Mo(C6H6)2 adsorbed on Cu2O(100) with 5.6 bridging OH per nm² (a model of copper's native oxide) (1.43 nm² cell) was studied in transition-state theory on rev-vdW-DF2//r2SCAN+rVV10 (remark: not checked against measurements; a structure isn't fully relaxed), where its Arrhenius activation energy of molecular desorption (250 °C) equals 0.61 eV, its log10 of the rate constant of molecular desorption in s⁻¹ (150 °C) equals 9.2, its log10 of the rate constant of molecular desorption in s⁻¹ (250 °C) equals 10.7, its log10 of the rate constant of molecular desorption in s⁻¹ (350 °C) equals 11.6 and its log10 of the rate constant of molecular desorption in s⁻¹ (450 °C) equals 12.2.